Simulation summary

gaseous IrCl(CO)2, name: dicarbonylchloroiridium
functional: B2GP-PLYP-D3(BJ)//ωB97X-D3(BJ)
remark: not checked against measurements
IP_vert: 9.77 eV
adiabatic IP: 9.68 eV
electron affinity at the fixed neutral geometry: 1.67 eV
AEA: 2.16 eV
vertical detachment energy of the anion: 2.71 eV

gaseous SiO(OH)2, name: dihydroxooxosilicon
functional: ωB97M-V//ωB97X-D3(BJ)
remark: not checked against measurements
IP_vert: 11.00 eV
adiabatic IP: 10.35 eV
AEA: 0.52 eV
vertical detachment energy of the anion: 1.75 eV

gaseous AlMePh, name: methyl(phenyl)aluminium
functional: ωB97M-V//ωB97X-D3(BJ)
remark: not checked against measurements
IP_vert: 6.82 eV
adiabatic IP: 5.93 eV
electron affinity at the fixed neutral geometry: 0.82 eV
AEA: 1.19 eV
vertical detachment energy of the anion: 1.47 eV

gaseous SbOF3, name: trifluorooxoantimony
functional: B2GP-PLYP-D3(BJ)//ωB97X-D3(BJ)
remark: not checked against measurements
IP_vert: 12.27 eV
adiabatic IP: 11.63 eV
electron affinity at the fixed neutral geometry: 1.70 eV
AEA: 2.80 eV
vertical detachment energy of the anion: 4.27 eV

gaseous InMe2(hfac), name: (hexafluoroacetylacetonato)dimethylindium
functional: ωB97M-V//ωB97X-D3(BJ)
remark: not checked against measurements
IP_vert: 9.46 eV
adiabatic IP: 8.86 eV
electron affinity at the fixed neutral geometry: 1.06 eV
AEA: 1.73 eV
vertical detachment energy of the anion: 2.28 eV

gaseous Si(O)H, name: hydridooxosilicon
functional: PBE0-D3(BJ)//ωB97X-D3(BJ)
remark: not checked against measurements
IP_vert: 9.91 eV
first adiabatic ionization energy (cation relaxes to a rearranged structure): 6.38 eV
electron affinity at the fixed neutral geometry: 1.64 eV
AEA: 1.89 eV
vertical detachment energy of the anion: 2.00 eV

gaseous W(CO)5(NH3), name: amminepentacarbonyltungsten
functional: B2GP-PLYP-D3(BJ)//ωB97X-D3(BJ)
remark: not checked against measurements
IP_vert: 7.75 eV
adiabatic IP: 7.65 eV
electron affinity at the fixed neutral geometry: 0.68 eV
AEA: 0.86 eV
vertical detachment energy of the anion: 0.91 eV

gaseous LaCl3(NH3), name: amminetrichlorolanthanum
functional: B2GP-PLYP-D3(BJ)//ωB97X-D3(BJ)
remark: not checked against measurements
IP_vert: 10.56 eV
adiabatic IP: 9.76 eV
electron affinity at the fixed neutral geometry: 0.39 eV
AEA: 0.72 eV
vertical detachment energy of the anion: 1.22 eV